Computed values

The reaction Si-O + HF → Si-F + H-O of one molecule with one Si-O bond in bond-switch-generated a-SiO2 of normal density (lowest found in a search over such bonds) was studied in r2SCAN on r2SCAN+rVV10 geometries (remark: the same calculation in r2SCAN+rVV10 missed its lab check on reaction energies; the glass is a bond-switching model), where its reaction energy ΔE referenced to the isolated molecule and the bare glass, negative if favorable equals -1.15 eV.
The reaction Hf-O + H2 → Hf-H + H-O of one molecule with one Hf-O bond in HfO2 in non-crystalline form (at one 2.35 Å bond picked for a low transition state, with the attacked Hf bonded to 6 O, and the leaving O to 3 Hf at angles of 101° and 139° to the bond) was studied in PBE0-D3(BJ) on r2SCAN+rVV10 geometries (remark: the same calculation in r2SCAN+rVV10 missed its lab check on reaction energies; a learned potential made the glass; other bonds change too; the search is unsure in glasses with a metal), where its reaction energy ΔE referenced to the isolated molecule and the bare glass, negative if favorable equals 0.26 eV.
Within optB88-vdW//r2SCAN+rVV10, the reaction SiMe3(NMe2) → SiMe3* + NMe2* (SiMe3(NMe2) = (dimethylamino)trimethylsilane) on bare Ru(0001) (1.01 nm² cell) (remark: not checked against measurements) is found to have an adsorbed-product state energy with respect to the isolated reactants (with annealing of the surface) of -1.57 eV.
Within rev-vdW-DF2//r2SCAN+rVV10, the reaction N-H* + Hf(MeCp)2Me2 → N-Hf(MeCp)2Me* + CH4 (Hf(MeCp)2Me2 = dimethylbis(methylcyclopentadienyl)hafnium) at a full inhibitor layer of acetylacetone (enol) (bound by Hacac + NH2* → C5H7O2* + NH3; 3.4 per nm²), less one molecule per cell, on amorphous Si3N4 with 4.3 NH2 and 4.3 NH per nm² (1.16 nm² cell) (remark: not checked against measurements; a spectator ligand has slipped on or left its metal; its edge-sharing tetrahedra may be unusually reactive; one patch of a glass that a learned potential made; the slab has a lower form) is found to have a reaction energy before product desorption, relative to the separated reactants of 1.26 eV.
Within optB88-vdW//rev-vdW-DF2, CH2CHCH* ⟶ CHCHCH* + H* at the Si-terminated (011) facet of RhSi (MnP structure type, lattice constants b < a < c) (remark: not checked against measurements) is found to have a reaction energy E_rxn, non-interacting separate adsorbates of 0.19 eV.
SiCl* + H* → HCl* + Si* on an Si-terminated NiSi2(111) slab was studied in rev-vdW-DF2 (remark: not checked against measurements), where its reaction energy E_rxn, non-interacting separate adsorbates equals 0.82 eV.
the reaction AlH2Br* → AlHBr* + H* on Mo(110) was studied in rev-vdW-DF2 (remark: this method puts whole depositions too far uphill; a bond is so stretched that an adsorbate may be little more than its pieces), where its reaction energy E_rxn, non-interacting separate adsorbates equals -0.24 eV.
The reaction In-O + H2O → In-OH + H-O of one molecule with one In-O bond in In2O3 in non-crystalline form (at one 2.19 Å bond picked as typical, with the attacked In bonded to 6 O, and the leaving O to 4 In at angles of 98°, 106° and 108° to the bond) was studied in rev-vdW-DF2 on r2SCAN+rVV10 geometries (remark: the same calculation in r2SCAN+rVV10 missed its lab check on reaction energies; a learned potential made the glass; other bonds change too; the search is unsure in glasses with a metal; the molecule falls apart with no barrier; the attacked bond doesn't fully break; counted from a lower form of the glass), where its reaction energy ΔE referenced to the isolated molecule and the bare glass, negative if favorable equals 1.29 eV.
the reaction Rh(C2H4)2(Cp)* + H* → Rh(C2H4)2* + CpH* on Rh(211) was studied in rev-vdW-DF2 (remark: this method puts whole depositions too far uphill; a pose with a barely broken bond is lower), where its reaction energy E_rxn, non-interacting separate adsorbates equals -1.34 eV.
Within RPBE//rev-vdW-DF2, dissociation of adsorbed N2 into 2 adsorbed N atoms on Ni(111) (remark: not checked against measurements) is found to have a reaction energy E_rxn, non-interacting separate adsorbates of 0.50 eV.
the dissociation of adsorbed CH3C(O)CHCHCHCH into adsorbed CH2C(O)CHCHCHCH and H on Ir(211) was studied in rev-vdW-DF2 (remark: not checked against measurements), where its reaction energy E_rxn, non-interacting separate adsorbates equals -0.64 eV.
the reaction Al(CH3CH(CH2)CH3)F2* → AlF2* + CH3CH(CH2)CH3* on Al/Rh-terminated RhAl(110) was studied in r2SCAN+rVV10//rev-vdW-DF2 (remark: this method puts whole depositions too far uphill), where its reaction energy E_rxn, non-interacting separate adsorbates equals 0.08 eV.
the dissociation of adsorbed CH3C(C)NC into adsorbed CH2C(C)NC and H on the Co/Si-terminated CoSi(100) surface was studied in RPBE//rev-vdW-DF2 (remark: not checked against measurements), where its reaction energy E_rxn, non-interacting separate adsorbates equals 0.54 eV.
The reaction Si-N + NH3 → Si-NH2 + H-N of one molecule with one Si-N bond in SiOCN glass (H atomic fraction 11%, model stoichiometry Si40O40N18C10H14) (at one 1.77 Å bond picked as typical, with the attacked Si bonded to 1 O, 2 N and 1 C, and the leaving N to 3 Si at angles of 107° and 122° to the bond) was studied in rev-vdW-DF2 on r2SCAN+rVV10 geometries (remark: the same calculation in r2SCAN+rVV10 missed its lab check on reaction energies; the glass is a bond-switching model; other bonds change too), where its reaction energy ΔE referenced to the isolated molecule and the bare glass, negative if favorable equals 1.58 eV.
Within r2SCAN+rVV10//rev-vdW-DF2, the surface step WOCl4* + SiH3* → WOCl3* + SiH3Cl* on the silicon-terminated (112) face of tetragonal WSi2 (remark: this method puts whole depositions too far uphill; the surface itself rearranges) is found to have a reaction energy E_rxn, non-interacting separate adsorbates of 0.03 eV.
The etch step F2(g) → F (on a further Si) + F (on the site's own Si and its neighbour Si), with the surface's Si-Si parted (the first reaction of F2 near the Si-H end group's bond of (*Si)2(*SiH)SiH) on dimer-reconstructed Si(100)-(2×1) surface with each dimer atom capped by one H (1.18 nm² cell) was studied in ωB97M-V//r2SCAN+rVV10 (remark: not checked against measurements), where its product energy with respect to the separated reactants equals -6.06 eV.